formula; space group; system; theory; mean distance from Bi to its 3 nearest neighbours [Å]; mean distance from As to its 3 nearest neighbours [Å]
Al2 As1 Bi1 H2 Rb2; #6; (1+1) SL; HSE06 hybrid DFT; 2.738; 2.519